Within r2SCAN ΔSCF on r2SCAN+rVV10 geometries, a Cl atom (bonded to Ti, and to Hf of the surface) of intact adsorbed TiCl4 on clean monoclinic HfO2(001) surface (surface concentration Γ = 0.95 nm⁻²) (remark: not checked against measurements; the surface is metastable, as it has a lower form; at best metastable, as a reacted form is lower) is found to have a core-level Cl 2p3/2 binding-energy shift (relative to Cl bonded to Ti in gaseous TiCl4) of -1.12 eV, an initial-state part of the Cl 2p3/2 shift (relative to Cl bonded to Ti in gaseous TiCl4) of 0.05 eV and a final-state (screening) part of the Cl 2p3/2 shift (relative to Cl bonded to Ti in gaseous TiCl4) of -1.17 eV.
Within r2SCAN ΔSCF on r2SCAN+rVV10 geometries, a Cl atom (bonded to Ta of the surface) of reacted InCl3 (split into Cl2In (on Ta) and Cl (on Ta)) on distorted, bare (100) slab of cubic TaN (surface concentration Γ = 0.65 nm⁻²) (remark: not checked against measurements; the thin slab distorts; the surface is metastable, as it has a lower form; the slab is probably too thin, so it may be 0.4 eV off; other products may be lower) is found to have a core-level Cl 2p3/2 binding-energy shift (relative to Cl bonded to In in gaseous InCl3, after adding the adsorbate-free surface's work function) of -4.25 eV, an initial-state part of the Cl 2p3/2 shift (relative to Cl bonded to In in gaseous InCl3, after adding the adsorbate-free surface's work function) of -1.97 eV and a final-state (screening) part of the Cl 2p3/2 shift (relative to Cl bonded to In in gaseous InCl3, after adding the adsorbate-free surface's work function) of -2.28 eV.